According to r²SCAN-D4//ωB97X-D3(BJ), the complex of RhH(PF3)2 with SiH3SiH2Cl formed when RhCl(PF3)2 and Si2H6 exchange ligands in the gas phase (total electron spin 0) (remark: not checked against measurements) has an enthalpy at 298 K relative to the separated reactants of -151.3 kJ/mol. At the ωB97M-V//ωB97X-D3(BJ) level, the reactant complex of the gas-phase reaction HfCp2Cl2 + cyclo[OSiH2OSiH2OSiH2] → Hf(OSiH2OSiH2OSiH2Cl)Cp2Cl (singlet; second reactant: a molecular model of a siloxane ring of three Si; surface modeled: silica) (remark: not checked against measurements) shows an enthalpy at 298 K relative to the separated reactants of -28.3 kJ/mol. At the PBE0-D3(BJ)//ωB97X-D3(BJ) level, the complex of Zn(C2H5)I with Al(C2H5)I2 formed when Zn(C2H5)2 and AlI3 exchange ligands in the gas phase (total electron spin 0) (remark: not checked against measurements) shows an enthalpy at 298 K relative to the separated reactants of -155.7 kJ/mol. At the r²SCAN-D4//ωB97X-D3(BJ) level, an intermediate of the gas-phase ligand exchange HfCl4 + Al(C2H5)3 → Hf(C2H5)Cl3 + Al(C2H5)2Cl (singlet, with both the old and the new bonds) (remark: not checked against measurements) shows an enthalpy at 298 K relative to the separated reactants of -83.6 kJ/mol. According to PBE0-D3(BJ)//ωB97X-D3(BJ), the pre-reactive complex for the protonolysis reaction Al(CH3)2Cl + CH3OH → Al(CH3O)(CH3)2 + HCl in the gas phase (total electron spin 0) (remark: not checked against measurements) has an enthalpy at 298 K relative to the separated reactants of -92.3 kJ/mol. At the PW6B95-D3(BJ)//ωB97X-D3(BJ) (ωB97X-V for some structures) level, the reactant complex of the gas-phase oxidative addition MoCp(CO)(NO) + NH3 → MoH(NH2)Cp(CO)(NO) (total electron spin 0) (remark: not checked against measurements) shows an enthalpy at 298 K relative to the separated reactants of -133.8 kJ/mol. At the PW6B95-D3(BJ)//ωB97X-D3(BJ) level, the reactant complex of the gas-phase abstraction Rh(cod)Cp + CH3 → Rh(cyclo[CH2CH2CHCHCH2CHCHCH])Cp + CH4 (doublet; cod: 1,5-cyclooctadiene) (remark: not checked against measurements) shows an enthalpy at 298 K relative to the separated reactants of -6.9 kJ/mol. According to PBE0-D3(BJ)//ωB97X-D3(BJ), the product complex of the gas-phase ligand exchange Al(CH3)2Cl + Si2H6 → AlH(CH3)Cl + CH3SiH2SiH3 (singlet) (remark: not checked against measurements) has an enthalpy at 298 K relative to the separated reactants of -25.0 kJ/mol. At the PBE0-D3(BJ)//ωB97X-D3(BJ) level, the post-reaction complex of the abstraction WO2Cl2 + SiH3 → WO2Cl + SiH3Cl in the gas phase (multiplicity: doublet) (remark: not checked against measurements; strong spin-orbit coupling is left out) shows an enthalpy at 298 K relative to the separated reactants of -44.6 kJ/mol. According to PW6B95-D3(BJ)//ωB97X-D3(BJ), the reactant complex of the gas-phase reaction MoO2Br2 + cyclo[NHSiH2NHSiH2] → MoO(cyclo[NSiH2NHSiH2])(OH)Br2 (singlet; second reactant: a molecular model of a silazane ring of two Si; surface modeled: silicon nitride) (remark: not checked against measurements; a structure keeps a stray imaginary mode) has an enthalpy at 298 K relative to the separated reactants of -53.9 kJ/mol. At the PW6B95-D3(BJ)//ωB97X-D3(BJ) level, the reactant complex of the gas-phase ligand exchange RhCl(CO)2 + Al(N(CH3)2)3 → Rh(N(CH3)2)(CO)2 + Al(N(CH3)2)2Cl (total electron spin 0) (remark: not checked against measurements) shows an enthalpy at 298 K relative to the separated reactants of -159.6 kJ/mol. According to r²SCAN-D4//ωB97X-D3(BJ), the complex of SiBr3Cl with AlBrCl2 formed when SiBr4 and AlCl3 exchange ligands in the gas phase (total electron spin 0) (remark: not checked against measurements) has an enthalpy at 298 K relative to the separated reactants of -33.4 kJ/mol. At the r²SCAN-D4//ωB97X-D3(BJ) level, the product complex of the gas-phase reaction Zr(N(CH3)2)4 + cyclo[NHSiH2NHSiH2] → Zr(cyclo[NSiH2NHSiH2])(N(CH3)2)3 + HN(CH3)2 (singlet; second reactant: a molecular model of a silazane ring of two Si; surface modeled: silicon nitride) (remark: not checked against measurements; a structure keeps a stray imaginary mode) shows an enthalpy at 298 K relative to the separated reactants of -88.0 kJ/mol. At the PBE0-D3(BJ)//ωB97X-D3(BJ) level, the complex of Pt(C2H5)Cl(CO)2 with Zn(C2H5)Cl formed when PtCl2(CO)2 and Zn(C2H5)2 exchange ligands in the gas phase (total electron spin 0) (remark: not checked against measurements) shows an enthalpy at 298 K relative to the separated reactants of -156.6 kJ/mol. At the ωB97M-V//ωB97X-D3(BJ) level, the pre-reactive complex of the abstraction PtCl2(CO)2 + SiCl3 → PtCl(CO)2 + SiCl4 in the gas phase (multiplicity: doublet) (remark: not checked against measurements; strong spin-orbit coupling is left out) shows an enthalpy at 298 K relative to the separated reactants of -81.6 kJ/mol. At the ωB97M-V//ωB97X-D3(BJ) level, the reactant complex of the gas-phase reaction Si(CH3)3(NHSi(CH3)3) + Si(NH2)4 → Si(CH3)3(NH2) + Si(CH3)3(NHSi(NH2)3) (singlet; second reactant: a molecular model of an amino group; surface modeled: silicon nitride) (remark: not checked against measurements) shows an enthalpy at 298 K relative to the separated reactants of -26.8 kJ/mol. According to PW6B95-D3(BJ)//ωB97X-D3(BJ), the pre-reactive complex for the protonolysis reaction Al(C2H5)3 + CH3OH → Al(C2H5)2(CH3O) + C2H6 in the gas phase (total electron spin 0) (remark: not checked against measurements) has an enthalpy at 298 K relative to the separated reactants of -81.6 kJ/mol. According to PBE0-D3(BJ)//ωB97X-D3(BJ), a ligand-transfer intermediate in the gas-phase reaction ZrCl4 + AlH(CH3)2 → ZrHCl3 + Al(CH3)2Cl (singlet, with both the reactant and the product bonds) (remark: not checked against measurements) has an enthalpy at 298 K relative to the separated reactants of -98.7 kJ/mol. According to PW6B95-D3(BJ)//ωB97X-D3(BJ), the product complex of the gas-phase ligand exchange NbCl5 + AlH(CH3)2 → NbHCl4 + Al(CH3)2Cl (singlet) (remark: not checked against measurements) has an enthalpy at 298 K relative to the separated reactants of -141.9 kJ/mol. At the ωB97M-V//ωB97X-D3(BJ) level, the reactant complex of the gas-phase reaction MoH2Cp2 + B(OH)(OSiH3)2 → MoH(OB(OSiH3)2)Cp2 + H2 (singlet; second reactant: a molecular model of boron's hydroxyl; surface modeled: silica) (remark: not checked against measurements) shows an enthalpy at 298 K relative to the separated reactants of -36.8 kJ/mol. At the ωB97M-V//ωB97X-D3(BJ) level, the product complex of the gas-phase protolysis Rh(CH2CHCH2)3 + HN(CH3)2 → Rh(CH2CHCH2)2(N(CH3)2) + CH3CHCH2 (total electron spin 0) (remark: not checked against measurements) shows an enthalpy at 298 K relative to the separated reactants of 44.2 kJ/mol. At the PBE0-D3(BJ)//ωB97X-D3(BJ) level, the pre-reactive complex for the protonolysis reaction InF3 + N2H4 → In(NH2NH)F2 + HF in the gas phase (total electron spin 0) (remark: not checked against measurements) shows an enthalpy at 298 K relative to the separated reactants of -144.2 kJ/mol. According to ωB97M-V//ωB97X-D3(BJ), the complex of MoO2(CH3)Br with Al(CH3)2Br formed when MoO2Br2 and Al(CH3)3 exchange ligands in the gas phase (total electron spin 0) (remark: not checked against measurements) has an enthalpy at 298 K relative to the separated reactants of -142.5 kJ/mol. At the PW6B95-D3(BJ)//ωB97X-D3(BJ) level, the reactant complex of the gas-phase abstraction MoOF4 + H → MoOF3 + HF (doublet) (remark: not checked against measurements) shows an enthalpy at 298 K relative to the separated reactants of 0.4 kJ/mol.